Relaxed structures from a DFT study of interstitial H in amorphous SnO2

They can include metastable forms and reference structures, such as a clean host or a free molecule. Learned potentials proposed many of the starting structures, and made any amorphous part.

A periodic cell (HO104Sn52, charge +1), relaxed in r2SCAN:
157
Lattice="12.6788 0 0 0 12.6788 0 0 0 12.6788" pbc="T T T"
O 10.514 7.886 0.242
O 8.702 4.787 0.348
O 1.05 10.617 0.333
Sn 2.228 1.507 0.49
O 10.83 2.741 0.745
Sn 4.14 4.033 0.859
Sn 1.913 9.002 1.08
O 0.254 7.877 1.332
O 11.609 5.742 1.441
O 9.072 11.738 1.367
O 8.17 9.065 1.45
O 3.768 9.77 1.502
O 6.103 10.901 1.469
Sn 4.166 11.717 1.521
O 0.819 2.654 1.64
Sn 10.101 4.449 1.635
Sn 0.811 4.677 1.647
O 12.203 12.534 1.62
O 6.711 6.684 1.723
Sn 6.128 8.886 1.669
O 2.347 0.002 1.858
O 5.407 0.556 1.939
O 3.549 2.409 1.883
O 2.771 5.013 2.045
Sn 7.303 12.559 1.995
Sn 11.741 1.747 2.347
O 5.665 3.883 2.336
O 2.692 7.85 2.674
Sn 9.34 10.111 2.806
O 11.53 3.727 3.02
O 8.631 4.344 2.969
O 7.252 1.685 3.127
Sn 5.195 2.095 3.147
Sn 12.048 7.379 3.07
O 10.289 8.328 3.137
O 1.548 10.106 3.063
Sn 0.937 11.951 3.095
O 9.97 1.392 3.288
Sn 6.785 5.308 3.26
O 0.719 5.75 3.433
O 5.457 8.868 3.587
O 4.122 11.361 3.593
O 7.97 11.626 3.727
Sn 2.934 6.186 3.759
Sn 3.39 9.434 3.843
O 10.792 11.137 3.777
O 12.635 0.81 3.901
O 4.998 6.017 3.894
Sn 8.601 2.731 4.239
O 10.791 6.175 4.253
H 2.578 3.752 4.351
O 7.485 6.814 4.39
O 8.478 9.271 4.491
O 0.143 8.352 4.576
O 4.521 1.465 4.821
O 2.832 4.498 4.914
Sn 11.896 4.607 4.93
Sn 9.329 7.448 4.941
O 1.979 12.543 4.934
Sn 10.094 12.638 4.852
O 7.152 3.984 5.051
O 3.49 7.717 5.085
Sn 5.586 7.494 5.221
O 0.478 3.088 5.337
O 10.137 3.663 5.368
Sn 3.952 12.306 5.41
Sn 7.423 10.641 5.481
O 8.84 1.373 5.684
Sn 0.741 1.174 5.849
O 3.375 10.263 5.788
O 5.903 11.804 6.032
O 11.379 0.903 6.129
O 0.315 5.48 6.33
O 6.517 9.01 6.252
Sn 12.29 8.984 6.328
O 9.108 11.453 6.294
O 12.566 10.933 6.396
O 10.342 8.365 6.528
O 2.452 2.25 6.637
O 5.897 6.069 6.613
O 8.952 6.168 6.607
Sn 1.773 4.187 6.802
Sn 7.422 4.825 6.949
Sn 10.224 2.432 6.958
O 1.34 8.114 7.08
O 2.948 5.642 7.386
O 4.592 7.937 7.421
O 4.005 0.161 7.478
Sn 3.026 9.185 7.466
O 0.864 0.587 7.805
O 8.448 3.282 7.777
O 11.556 3.583 7.86
O 7.409 0.653 8.012
Sn 5.828 12.149 8.098
O 7.334 10.663 8.226
Sn 9.594 7.312 8.293
Sn 0.199 11.456 8.321
Sn 9.005 11.935 8.297
Sn 4.559 6.065 8.354
O 11.552 6.743 8.442
Sn 6.238 8.877 8.351
O 9.993 1.128 8.454
Sn 2.755 1.539 8.543
O 5.954 4.536 8.503
O 7.66 7.599 8.525
O 12.369 9.286 8.503
O 4.713 10.293 8.516
O 2.128 10.693 8.49
O 10.737 11.152 8.807
O 1.865 3.341 8.851
Sn 0.75 7.57 9.02
O 9.395 5.436 9.183
Sn 11.51 4.879 9.325
Sn 8.392 1.934 9.397
O 2.677 8.084 9.381
O 0.78 5.668 9.631
O 4.317 2.136 9.736
O 5.3 7.466 9.859
O 2.354 0.296 10.045
O 9.802 8.524 10.01
Sn 3.413 11.357 9.971
O 3.764 5.05 10.111
O 5.316 12.252 10.094
Sn 11.353 9.727 10.23
O 8.525 12.655 10.186
Sn 5.372 3.749 10.307
O 6.798 2.247 10.424
O 0.102 11.215 10.39
O 9.65 3.063 10.647
O 12.516 3.425 10.562
Sn 1.833 4.311 10.642
O 12.613 8.161 10.857
O 6.871 4.911 11.071
Sn 8.928 5.125 11.101
Sn 3.887 8.173 11.138
O 10.958 5.544 11.235
O 3.732 10.119 11.39
Sn 5.566 1.001 11.519
Sn 11.359 2.221 11.548
O 7.966 10.244 11.51
O 8.099 7.021 11.594
O 10.693 0.395 11.846
O 10.669 10.55 11.989
Sn 8.92 11.919 11.984
O 0.533 1.071 12.085
Sn 8.993 8.711 12.099
O 5.223 2.889 12.226
O 2.573 3.292 12.221
Sn 12.099 6.87 12.332
O 2.447 7.718 12.342
Sn 12.377 11.861 12.331
O 0.878 5.356 12.407
Sn 6.422 6.347 12.44
O 3.872 0.235 12.46
O 5.598 8.222 12.502
O 7.246 0.395 12.629
O 4.602 5.651 12.584

A periodic cell (HO104Sn52, charge +1), relaxed in HSE06:
157
Lattice="12.6788 0 0 0 12.6788 0 0 0 12.6788" pbc="T T T"
O 10.52 7.909 0.243
O 8.733 4.755 0.347
O 1.021 10.607 0.334
Sn 2.233 1.519 0.489
O 10.856 2.734 0.758
Sn 4.15 4.019 0.853
Sn 1.889 9.008 1.088
O 0.244 7.869 1.35
O 11.599 5.732 1.448
O 6.073 10.888 1.422
O 9.05 11.728 1.368
O 8.162 9.063 1.468
O 3.725 9.789 1.496
Sn 4.159 11.714 1.508
Sn 10.115 4.429 1.638
Sn 0.824 4.694 1.642
Sn 6.136 8.889 1.649
O 12.235 12.553 1.627
O 0.828 2.673 1.65
O 6.72 6.657 1.705
O 2.357 0.011 1.843
O 3.57 2.401 1.865
O 5.409 0.53 1.956
O 2.783 5.003 2.046
Sn 7.287 12.523 1.982
O 5.675 3.863 2.337
Sn 11.761 1.748 2.361
O 2.671 7.86 2.684
Sn 9.302 10.094 2.845
O 11.525 3.718 3.029
O 8.636 4.319 2.957
O 7.264 1.655 3.128
Sn 5.216 2.078 3.136
Sn 12.039 7.377 3.086
O 1.543 10.123 3.077
Sn 0.971 11.97 3.091
Sn 6.802 5.298 3.238
O 10.279 8.322 3.16
O 9.996 1.396 3.309
O 0.717 5.753 3.415
O 5.443 8.837 3.538
O 4.113 11.349 3.587
Sn 2.96 6.191 3.735
O 7.874 11.528 3.686
Sn 3.391 9.433 3.832
O 10.727 11.157 3.779
O 12.628 0.783 3.914
O 5.018 5.997 3.881
Sn 8.608 2.72 4.233
O 10.802 6.17 4.273
H 2.577 3.783 4.352
O 7.502 6.8 4.374
O 0.111 8.352 4.591
O 8.503 9.257 4.562
O 4.526 1.448 4.794
O 2.813 4.534 4.908
Sn 11.902 4.591 4.923
O 1.993 12.565 4.927
Sn 10.139 12.664 4.878
O 7.173 3.986 5.046
Sn 9.34 7.432 4.962
O 3.526 7.71 5.057
Sn 5.605 7.481 5.183
O 0.489 3.08 5.324
O 10.146 3.661 5.371
Sn 3.959 12.298 5.398
Sn 7.427 10.643 5.498
O 8.859 1.383 5.679
O 3.357 10.254 5.778
Sn 0.754 1.182 5.851
O 5.903 11.805 6.023
O 11.394 0.935 6.143
O 6.461 9.024 6.218
O 0.3 5.44 6.34
Sn 12.287 8.969 6.347
O 9.098 11.49 6.285
O 12.552 10.909 6.418
O 2.448 2.268 6.644
O 5.909 6.098 6.614
O 8.924 6.178 6.63
O 10.36 8.329 6.551
Sn 1.78 4.193 6.801
Sn 7.409 4.824 6.936
Sn 10.211 2.453 6.969
O 1.327 8.112 7.102
O 2.967 5.614 7.404
O 4.567 7.941 7.44
O 4.011 0.165 7.456
Sn 3.01 9.181 7.457
O 0.884 0.563 7.783
O 8.432 3.289 7.782
O 11.518 3.586 7.905
O 7.412 0.648 8.03
Sn 5.829 12.162 8.077
O 7.328 10.673 8.177
Sn 9.59 7.309 8.314
Sn 6.219 8.888 8.308
Sn 0.205 11.449 8.322
Sn 9.003 11.938 8.295
O 9.973 1.131 8.438
Sn 4.559 6.077 8.364
Sn 2.768 1.55 8.53
O 5.962 4.572 8.507
O 11.546 6.744 8.473
O 7.673 7.673 8.529
O 12.372 9.286 8.525
O 4.722 10.308 8.497
O 2.132 10.685 8.483
O 10.727 11.143 8.796
O 1.848 3.333 8.856
Sn 0.739 7.577 9.05
O 9.393 5.45 9.211
Sn 11.509 4.889 9.349
Sn 8.394 1.929 9.401
O 2.656 8.096 9.39
O 0.78 5.671 9.648
O 4.336 2.156 9.674
O 5.276 7.478 9.857
Sn 3.433 11.365 9.93
O 2.384 0.298 10.014
O 9.815 8.524 10.027
O 3.768 5.034 10.109
O 5.315 12.277 10.068
Sn 11.352 9.741 10.234
O 8.555 12.652 10.192
Sn 5.377 3.746 10.29
O 6.8 2.243 10.419
O 0.086 11.237 10.378
O 12.508 3.437 10.589
Sn 1.838 4.307 10.632
O 9.647 3.053 10.654
O 12.595 8.16 10.873
O 6.87 4.904 11.085
Sn 8.925 5.116 11.115
Sn 3.875 8.201 11.127
O 10.951 5.55 11.246
O 3.749 10.139 11.349
Sn 5.578 0.994 11.514
O 7.996 10.241 11.533
Sn 11.355 2.229 11.559
O 8.101 7.007 11.624
O 10.703 0.41 11.865
O 10.687 10.578 11.979
Sn 8.934 11.919 11.992
O 0.548 1.071 12.094
Sn 8.997 8.697 12.093
O 5.201 2.877 12.193
O 2.563 3.302 12.221
Sn 12.086 6.87 12.347
O 2.457 7.755 12.345
Sn 12.383 11.873 12.332
O 0.872 5.376 12.421
Sn 6.406 6.345 12.434
O 3.887 0.255 12.467
O 5.583 8.209 12.511
O 7.236 0.378 12.62
O 4.607 5.63 12.592

A periodic cell (HO104Sn52, charge +1), relaxed in r2SCAN:
157
Lattice="12.6788 0 0 0 12.6788 0 0 0 12.6788" pbc="T T T"
H 1.721 6.168 0.041
O 0.901 5.603 0.104
O 4.667 5.734 0.059
O 1.15 10.6 0.235
Sn 2.19 1.578 0.295
O 10.399 7.917 0.297
O 8.727 4.906 0.414
O 10.732 2.713 0.705
Sn 4.015 4.069 0.75
Sn 1.906 8.993 1.131
O 0.159 8.026 1.414
O 8.141 9.064 1.44
O 9.065 11.674 1.374
O 0.785 2.626 1.487
O 3.806 9.746 1.47
O 6.098 10.918 1.456
Sn 4.128 11.71 1.481
O 11.532 5.832 1.596
O 12.205 12.489 1.609
O 2.343 0.046 1.738
O 5.403 0.588 1.745
O 3.513 2.39 1.693
Sn 10.112 4.439 1.686
Sn 6.099 8.896 1.682
O 6.821 6.696 1.787
Sn 0.71 4.589 1.954
O 2.719 4.969 2.047
Sn 7.307 12.522 2.007
Sn 11.711 1.729 2.276
O 5.614 3.892 2.274
O 2.726 7.856 2.701
Sn 9.359 10.012 2.796
O 11.606 3.697 2.936
Sn 5.12 2.103 3.012
O 8.605 4.296 2.97
O 1.592 10.14 3.024
O 7.198 1.65 3.056
Sn 1.006 12.002 3.051
O 9.944 1.346 3.244
Sn 12.089 7.34 3.188
O 10.271 8.204 3.201
Sn 6.771 5.275 3.272
O 0.798 5.86 3.514
O 5.506 8.935 3.615
O 4.106 11.377 3.558
O 10.784 11.078 3.747
O 7.995 11.618 3.747
O 0.003 0.882 3.821
O 5.041 6.105 3.819
Sn 2.954 6.156 3.78
Sn 3.4 9.437 3.877
Sn 8.536 2.659 4.186
O 10.881 6.153 4.504
O 7.515 6.748 4.473
O 8.486 9.243 4.511
O 0.168 8.431 4.622
O 4.597 1.411 4.707
Sn 10.021 12.567 4.788
O 1.95 12.522 4.891
O 7.114 3.935 5.034
O 3.03 4.616 4.963
Sn 9.343 7.424 5.002
O 3.546 7.756 5.104
Sn 5.612 7.505 5.207
O 10.042 3.559 5.306
O 0.351 3.185 5.426
Sn 3.941 12.331 5.38
Sn 7.41 10.62 5.472
O 8.756 1.287 5.629
Sn 11.694 4.69 5.636
Sn 0.691 1.219 5.749
O 3.373 10.305 5.813
O 11.329 0.858 6.047
O 5.896 11.785 6.03
O 6.514 9.009 6.276
O 9.105 11.403 6.304
O 2.481 2.139 6.397
Sn 12.359 8.889 6.43
O 12.589 10.84 6.448
Sn 1.952 4.174 6.533
O 0.52 5.599 6.503
O 5.88 6.031 6.582
O 9.041 6.054 6.647
O 10.387 8.287 6.617
Sn 10.115 2.325 6.903
Sn 7.445 4.792 6.902
O 1.448 8.079 7.185
O 4.033 0.203 7.436
O 4.599 7.937 7.447
Sn 3.077 9.246 7.528
O 11.286 3.862 7.578
O 0.83 0.533 7.696
O 8.407 3.21 7.764
O 3.023 5.217 7.939
O 7.445 0.592 7.985
Sn 5.825 12.129 8.092
Sn 2.623 1.485 8.33
Sn 9.646 7.238 8.349
O 7.345 10.652 8.288
Sn 0.206 11.418 8.33
Sn 9.027 11.885 8.309
Sn 4.725 6.117 8.367
O 7.712 7.576 8.411
Sn 6.287 8.888 8.387
O 10.015 1.117 8.473
O 1.463 3.2 8.476
O 6.142 4.604 8.546
O 11.654 6.683 8.54
O 4.739 10.321 8.537
O 12.441 9.208 8.58
O 2.163 10.731 8.57
O 10.75 11.084 8.818
Sn 0.845 7.486 9.142
O 9.51 5.382 9.257
Sn 8.346 1.884 9.391
O 3.883 2.759 9.438
Sn 11.639 4.819 9.368
O 2.747 8.067 9.48
Sn 2.413 4.2 9.924
O 0.91 5.575 9.861
O 5.426 7.592 9.853
O 2.407 0.419 9.993
O 9.825 8.478 10.033
Sn 3.41 11.433 10.083
O 5.253 12.408 10.063
O 6.586 2.066 10.219
O 8.541 12.634 10.196
O 12.301 3.163 10.268
Sn 5.49 3.745 10.281
O 4.111 5.298 10.26
Sn 11.393 9.672 10.26
O 0.114 11.205 10.386
O 9.441 2.984 10.747
O 12.615 8.105 10.95
Sn 8.998 5.069 11.149
O 6.952 4.779 11.198
Sn 3.979 8.153 11.195
O 11.049 5.43 11.368
O 3.831 10.112 11.401
Sn 11.252 2.182 11.519
O 8.082 6.981 11.51
O 7.957 10.254 11.469
Sn 5.654 0.925 11.688
O 10.687 0.345 11.888
O 0.492 1.037 12.008
O 2.527 3.405 11.97
O 10.702 10.513 11.993
Sn 8.977 11.876 11.993
O 5.159 2.844 12.133
Sn 8.911 8.684 12.059
O 3.854 0.155 12.341
Sn 12.406 11.826 12.335
O 2.514 7.672 12.409
Sn 6.533 6.263 12.548
Sn 11.991 6.914 12.481
O 5.686 8.178 12.519
O 7.358 0.419 12.645

A periodic cell (HO104Sn52, charge +1), relaxed in HSE06:
157
Lattice="12.6788 0 0 0 12.6788 0 0 0 12.6788" pbc="T T T"
O 4.667 5.698 0.044
O 0.894 5.623 0.123
H 1.71 6.183 0.054
O 1.108 10.585 0.247
Sn 2.199 1.585 0.302
O 10.414 7.96 0.298
O 8.754 4.859 0.409
O 10.768 2.712 0.711
Sn 4.024 4.049 0.75
Sn 1.89 9 1.139
O 0.158 8.017 1.432
O 6.078 10.907 1.42
O 9.041 11.673 1.373
O 0.809 2.636 1.501
O 8.133 9.062 1.462
O 3.773 9.767 1.455
Sn 4.13 11.712 1.471
O 11.517 5.836 1.601
O 12.234 12.51 1.616
O 2.355 0.045 1.726
O 3.542 2.378 1.688
Sn 10.129 4.424 1.685
Sn 6.101 8.903 1.659
O 5.406 0.558 1.802
O 6.818 6.666 1.765
Sn 0.721 4.598 1.954
O 2.73 4.957 2.047
Sn 7.292 12.497 2.001
Sn 11.739 1.733 2.286
O 5.628 3.875 2.287
O 2.722 7.866 2.704
Sn 9.319 10.001 2.837
O 11.627 3.699 2.919
Sn 5.144 2.093 3.02
O 8.619 4.282 2.962
O 1.591 10.153 3.038
Sn 1.037 12.017 3.047
O 7.221 1.63 3.059
Sn 12.077 7.338 3.2
O 10.259 8.198 3.228
O 9.979 1.358 3.264
Sn 6.786 5.269 3.254
O 0.806 5.879 3.488
O 5.495 8.905 3.568
O 4.101 11.362 3.554
O 10.73 11.092 3.747
O 7.93 11.544 3.719
O 0.018 0.873 3.83
O 5.055 6.08 3.82
Sn 2.967 6.16 3.761
Sn 3.405 9.436 3.863
Sn 8.55 2.656 4.177
O 10.891 6.147 4.537
O 7.528 6.742 4.454
O 0.126 8.428 4.639
O 8.504 9.23 4.575
O 4.594 1.4 4.697
Sn 10.05 12.587 4.806
O 1.966 12.539 4.889
O 7.138 3.94 5.029
O 3.003 4.649 4.966
Sn 9.35 7.408 5.021
O 3.576 7.758 5.081
Sn 5.628 7.494 5.174
O 10.049 3.558 5.311
O 0.346 3.181 5.448
Sn 3.948 12.322 5.368
Sn 7.415 10.62 5.49
O 8.772 1.294 5.618
Sn 11.694 4.682 5.664
Sn 0.704 1.225 5.753
O 3.361 10.297 5.8
O 5.898 11.782 6.022
O 11.338 0.879 6.052
O 6.466 9.019 6.252
O 9.094 11.433 6.301
O 2.476 2.156 6.408
Sn 12.345 8.882 6.446
Sn 1.953 4.178 6.535
O 0.516 5.576 6.525
O 12.569 10.823 6.47
O 5.899 6.062 6.59
O 10.395 8.257 6.638
O 9.005 6.067 6.668
Sn 10.107 2.335 6.906
Sn 7.434 4.787 6.893
O 1.424 8.079 7.197
O 4.038 0.206 7.419
O 4.571 7.936 7.461
Sn 3.056 9.231 7.498
O 11.263 3.872 7.593
O 0.849 0.514 7.682
O 8.399 3.211 7.763
O 3.044 5.193 7.933
O 7.448 0.585 7.997
Sn 5.828 12.138 8.068
Sn 2.632 1.489 8.327
O 7.333 10.656 8.254
Sn 0.21 11.413 8.331
Sn 9.022 11.883 8.313
Sn 4.724 6.119 8.362
Sn 9.638 7.241 8.368
O 7.724 7.642 8.427
Sn 6.262 8.893 8.359
O 9.998 1.118 8.457
O 1.477 3.188 8.495
O 6.138 4.616 8.536
O 4.733 10.332 8.51
O 2.158 10.708 8.546
O 11.645 6.683 8.563
O 12.435 9.204 8.597
O 10.739 11.079 8.812
Sn 0.828 7.49 9.162
O 9.51 5.397 9.281
Sn 8.349 1.88 9.387
O 3.892 2.76 9.438
Sn 11.635 4.829 9.382
O 2.72 8.065 9.485
O 0.918 5.566 9.844
O 5.401 7.615 9.841
Sn 2.429 4.202 9.914
O 2.439 0.393 9.959
Sn 3.437 11.415 10.009
O 5.259 12.413 10.036
O 9.836 8.479 10.05
O 6.595 2.076 10.209
O 4.12 5.291 10.241
O 8.564 12.636 10.2
O 12.262 3.171 10.276
Sn 5.497 3.75 10.275
Sn 11.392 9.683 10.266
O 0.1 11.221 10.373
O 9.433 2.978 10.745
O 12.599 8.102 10.959
O 6.953 4.796 11.189
Sn 8.997 5.064 11.161
Sn 3.956 8.179 11.179
O 11.044 5.451 11.373
O 3.824 10.128 11.357
Sn 11.234 2.185 11.523
O 7.983 10.253 11.492
O 8.091 6.972 11.555
Sn 5.652 0.927 11.657
O 10.688 0.358 11.905
O 0.509 1.036 12.017
O 2.543 3.397 11.971
O 10.717 10.546 11.98
Sn 8.98 11.882 12.003
O 5.169 2.841 12.113
Sn 8.92 8.679 12.057
Sn 12.41 11.84 12.335
O 3.882 0.185 12.362
O 2.518 7.699 12.414
Sn 6.509 6.268 12.535
Sn 11.98 6.923 12.497
O 5.658 8.165 12.525
O 7.326 0.398 12.634

A periodic cell (HO104Sn52, charge -1), relaxed in r2SCAN:
157
Lattice="12.6788 0 0 0 12.6788 0 0 0 12.6788" pbc="T T T"
O 4.539 5.72 0.045
O 10.529 7.852 0.25
O 8.709 4.739 0.351
O 0.975 10.6 0.412
Sn 2.208 1.463 0.513
O 10.803 2.708 0.746
Sn 4.108 4.021 0.83
Sn 1.828 9.044 1.262
O 11.594 5.735 1.448
O 0.2 7.89 1.409
O 6.097 10.886 1.444
O 9.068 11.776 1.368
O 8.247 9.092 1.496
Sn 4.187 11.72 1.507
Sn 10.095 4.44 1.632
O 6.767 6.708 1.573
O 3.688 9.796 1.596
O 12.21 12.552 1.608
O 0.798 2.583 1.671
Sn 0.779 4.612 1.693
Sn 6.237 8.856 1.696
O 5.409 0.577 1.932
O 3.544 2.396 1.874
O 2.335 12.647 1.861
O 2.728 5.016 1.999
Sn 7.289 12.55 2.005
Sn 11.705 1.728 2.345
O 5.634 3.924 2.32
O 2.672 7.874 2.905
Sn 9.32 10.144 2.899
O 11.527 3.712 2.986
O 8.613 4.36 2.954
O 7.235 1.699 3.124
Sn 5.178 2.141 3.127
Sn 6.78 5.378 3.136
Sn 12.016 7.342 3.108
Sn 0.91 11.974 3.115
O 10.29 8.357 3.217
O 1.531 10.132 3.16
O 9.93 1.42 3.274
O 0.676 5.707 3.437
O 5.529 8.939 3.577
O 4.181 11.452 3.575
Sn 2.963 6.104 3.728
O 7.921 11.566 3.719
O 5.021 6.21 3.758
O 10.808 11.172 3.759
Sn 3.486 9.528 3.859
O 12.453 0.716 3.969
Sn 8.545 2.768 4.25
O 10.759 6.14 4.23
O 7.534 6.86 4.286
O 0.163 8.27 4.616
O 8.502 9.289 4.632
O 1.997 0.05 4.826
Sn 10.239 0.052 4.845
O 4.572 1.583 4.844
O 3.014 4.606 4.91
Sn 11.904 4.6 4.901
O 7.121 4.038 5.031
Sn 9.354 7.444 4.966
O 0.523 3.102 5.183
Sn 5.722 7.546 5.178
O 10.145 3.672 5.322
O 3.701 8.011 5.348
Sn 3.971 12.44 5.366
Sn 7.478 10.695 5.617
O 8.87 1.413 5.679
O 3.259 10.491 5.716
Sn 0.752 1.251 5.867
O 5.945 11.941 5.95
O 11.41 1.003 6.217
O 9.263 11.553 6.237
O 0.321 5.476 6.287
O 6.386 9.103 6.298
Sn 12.356 8.904 6.371
O 12.654 10.853 6.396
Sn 1.915 4.28 6.522
O 5.818 6.117 6.532
O 10.393 8.329 6.547
O 8.979 6.113 6.559
O 2.407 2.317 6.681
Sn 7.311 4.917 6.949
Sn 10.164 2.519 6.96
O 1.445 8.059 7.123
Sn 3.199 9.125 7.164
O 4.04 0.307 7.409
O 2.813 5.629 7.619
O 0.971 0.476 7.75
O 8.366 3.349 7.779
O 11.518 3.626 7.846
O 4.657 7.971 7.926
O 7.482 10.768 7.92
O 7.454 0.727 7.988
Sn 5.859 12.254 8.005
O 4.752 10.481 8.23
Sn 9.124 12.003 8.243
Sn 9.612 7.266 8.273
O 7.676 7.53 8.323
Sn 0.35 11.349 8.317
O 11.574 6.716 8.442
O 10.015 1.205 8.471
O 5.812 4.644 8.53
Sn 6.387 8.998 8.483
O 12.412 9.203 8.506
O 2.19 10.382 8.483
Sn 2.754 1.509 8.572
Sn 4.318 6.136 8.719
O 10.821 11.149 8.772
O 1.813 3.172 9.011
Sn 0.826 7.481 9.038
O 9.398 5.424 9.209
Sn 8.382 1.954 9.395
Sn 11.494 4.867 9.352
O 2.731 7.604 9.639
O 0.72 5.598 9.715
O 4.379 2.019 9.766
Sn 3.551 11.205 9.798
O 2.422 0.093 9.936
O 9.785 8.532 9.98
O 5.414 12.185 10.047
H 6.377 9.414 10.128
O 8.562 12.627 10.148
Sn 11.371 9.694 10.197
Sn 5.383 3.697 10.295
O 3.689 4.85 10.269
O 5.231 7.06 10.391
O 0.147 11.146 10.385
O 6.814 2.225 10.454
O 12.428 3.394 10.596
O 9.613 3.053 10.665
Sn 1.759 4.201 10.69
O 12.622 8.124 10.856
O 6.877 4.856 11.096
Sn 8.911 5.14 11.131
O 10.939 5.555 11.259
Sn 3.779 8.1 11.347
O 3.678 10.056 11.322
Sn 5.519 0.966 11.469
Sn 11.293 2.185 11.553
O 8.087 7.042 11.57
O 7.964 10.223 11.573
O 10.68 0.353 11.845
O 0.541 1.03 12.048
O 10.671 10.521 11.952
Sn 8.886 11.918 11.983
Sn 9.036 8.705 12.105
O 5.198 2.868 12.219
Sn 6.272 6.461 12.205
O 2.523 3.232 12.278
Sn 12.376 11.837 12.309
O 0.847 5.292 12.449
Sn 12.132 6.847 12.351
O 3.859 0.21 12.46
O 7.211 0.372 12.604
O 2.34 7.734 12.572
O 5.533 8.338 12.593

A periodic cell (HO104Sn52, charge -1), relaxed in r2SCAN:
157
Lattice="12.6788 0 0 0 12.6788 0 0 0 12.6788" pbc="T T T"
O 10.533 7.824 0.233
O 8.74 4.738 0.355
O 1.011 10.592 0.406
Sn 2.24 1.47 0.503
O 10.84 2.699 0.742
Sn 4.138 4.019 0.851
Sn 1.885 9.002 1.193
O 11.626 5.728 1.446
O 0.238 7.872 1.37
O 6.105 10.873 1.442
O 9.079 11.747 1.374
O 6.717 6.7 1.527
O 8.22 9.061 1.48
O 3.735 9.758 1.549
Sn 4.187 11.695 1.522
Sn 10.134 4.425 1.631
O 12.222 12.532 1.608
O 0.831 2.603 1.656
Sn 0.843 4.635 1.694
Sn 6.187 8.843 1.655
O 3.566 2.388 1.873
O 2.354 12.65 1.866
O 5.412 0.541 1.97
O 2.784 5.025 2.04
Sn 7.3 12.532 2.011
Sn 11.749 1.724 2.345
O 5.68 3.881 2.305
O 2.692 7.83 2.821
Sn 9.322 10.115 2.872
O 11.543 3.698 2.998
O 8.639 4.348 2.951
O 7.258 1.678 3.127
Sn 5.192 2.116 3.15
Sn 6.813 5.37 3.082
Sn 12.035 7.336 3.078
O 1.562 10.094 3.123
Sn 0.932 11.933 3.099
O 10.291 8.325 3.17
O 9.969 1.396 3.273
O 0.686 5.708 3.45
O 5.52 8.876 3.561
O 4.157 11.368 3.589
O 7.935 11.549 3.723
Sn 3.002 6.13 3.82
O 5.071 6.112 3.787
O 10.814 11.141 3.753
O 12.535 0.722 3.942
Sn 3.469 9.438 3.875
Sn 8.587 2.742 4.241
O 10.784 6.136 4.231
O 7.543 6.809 4.306
O 0.141 8.305 4.583
O 8.516 9.262 4.603
Sn 10.228 0.008 4.842
O 4.568 1.493 4.837
O 2.984 4.576 4.942
Sn 11.935 4.601 4.905
O 2 12.612 4.88
O 7.157 3.983 5.043
Sn 9.367 7.424 4.952
O 0.515 3.087 5.238
Sn 5.71 7.494 5.187
O 3.656 7.809 5.242
O 10.171 3.659 5.332
Sn 3.971 12.343 5.385
Sn 7.478 10.654 5.598
O 8.892 1.384 5.676
Sn 0.779 1.223 5.849
O 3.34 10.329 5.764
O 5.941 11.886 5.97
O 11.427 0.956 6.183
O 9.246 11.512 6.242
O 0.335 5.465 6.319
Sn 12.33 8.951 6.335
O 6.425 9.051 6.279
O 12.578 10.904 6.375
O 10.387 8.317 6.54
O 2.456 2.284 6.642
Sn 1.923 4.262 6.592
O 5.839 6.046 6.578
O 8.998 6.097 6.56
Sn 7.392 4.84 6.918
Sn 10.22 2.479 6.953
O 1.397 8.091 7.074
O 4.026 0.247 7.427
Sn 3.137 9.121 7.37
O 2.861 5.69 7.599
O 0.927 0.538 7.773
O 8.444 3.306 7.779
O 4.707 7.942 7.804
O 11.551 3.596 7.867
O 7.456 10.744 7.936
O 7.447 0.705 7.997
Sn 5.851 12.222 8.023
Sn 9.094 11.99 8.241
Sn 9.612 7.257 8.278
O 7.671 7.501 8.334
O 4.712 10.439 8.314
Sn 0.261 11.411 8.3
O 11.579 6.707 8.444
O 2.142 10.587 8.43
O 10.031 1.167 8.461
Sn 2.761 1.539 8.544
O 5.946 4.513 8.5
Sn 4.55 6.03 8.476
Sn 6.386 8.976 8.49
O 12.39 9.238 8.486
O 10.796 11.156 8.784
O 1.848 3.268 8.898
Sn 0.793 7.52 9.005
O 9.42 5.413 9.212
Sn 8.413 1.941 9.399
Sn 11.531 4.858 9.352
O 2.679 8.044 9.438
O 4.394 2.038 9.72
O 0.771 5.654 9.729
Sn 3.489 11.298 9.824
O 2.409 0.218 9.995
O 9.783 8.532 9.969
O 3.752 4.868 10.142
H 6.399 9.391 10.137
O 5.4 12.2 10.055
Sn 11.367 9.698 10.202
O 8.563 12.619 10.156
Sn 5.401 3.678 10.308
O 5.205 7.058 10.269
O 0.134 11.168 10.382
O 6.842 2.21 10.463
O 12.504 3.392 10.579
Sn 1.835 4.233 10.645
O 9.659 3.042 10.662
O 12.607 8.13 10.842
O 6.893 4.855 11.072
Sn 8.932 5.131 11.133
Sn 3.789 8.181 11.191
O 10.971 5.527 11.257
O 3.691 10.133 11.331
Sn 5.558 0.952 11.492
Sn 11.355 2.187 11.55
O 8.087 7.032 11.554
O 7.988 10.223 11.566
O 10.705 0.357 11.838
O 10.685 10.515 11.968
Sn 8.92 11.912 11.987
O 0.555 1.032 12.066
Sn 6.245 6.47 12.134
Sn 9.028 8.69 12.117
O 5.215 2.846 12.222
O 2.564 3.24 12.243
Sn 12.152 6.836 12.336
Sn 12.394 11.828 12.315
O 0.89 5.304 12.445
O 2.374 7.742 12.43
O 3.885 0.207 12.472
O 5.527 8.338 12.512
O 7.237 0.363 12.623
O 4.539 5.661 12.628
